reduced-density amorphous InGaZnO4 (ρ = 5.24 g cm⁻³), In atom (bonded to 5 O; to 6 O without the defect; 3.37 Å from the defect) at an O vacancy holding one H (charge -1; as H on metal; the missing O was bonded to 2 In and 1 Ga; nearest metals In at 1.6 Å, In at 2.0 Å, In at 2.9 Å, In at 3.5 Å and Ga at 3.5 Å) by HSE06 on r²SCAN geometries (remark: such values missed their lab check, which had only other elements; a learned potential made the glass; metals trap two of the electrons, and in HSE06 such forms are almost never as stable as charge +1) -> ¹¹⁵In quadrupolar coupling constant C_Q 298 MHz
amorphous multicomponent oxide with In, Ga and Zn cations in a mole ratio of 3:1:2, In atom (bonded to 6 O; 3.42 Å from the defect) at interstitial H (charge -1; as H on metal; nearest metals Ga at 1.6 Å, In at 2.2 Å, Zn at 3.2 Å, Zn at 3.3 Å and Zn at 3.3 Å) by HSE06 on r²SCAN geometries (remark: such values missed their lab check, which had only other elements; a learned potential made the glass; usually not the lowest form at this charge) -> ¹¹⁵In quadrupolar coupling constant C_Q -192 MHz
amorphous In2O3, In atom (bonded to 5 O at 2.08 to 2.21 Å) (the 2nd highest in coupling of 3 such), defect-free, quenched sample 1 by LAK on r²SCAN geometries (remark: such values missed their lab check, which had only other elements; a learned potential made the glass) -> ¹¹⁵In quadrupolar coupling constant C_Q 149 MHz